r²SCAN+rVV10 gives the reaction Si-CH3 + H2O → Si-OH + CH4 of one molecule with one Si-CH3 bond in organosilicate glass (SiCOH) in porous form (methyl:Si = 2:3, cell formula Si27C18O45H54) (at one 1.83 Å bond picked for a low transition state, with the attacked Si bonded to 3 O and 1 C, and the leaving C to 3 H and 1 Si at angles of 110°, 110° and 112° to the bond, in the product) (remark: the glass is a bond-switching model) a d(Si–O) between the attacked atom and the O from the molecule of 1.62 Å.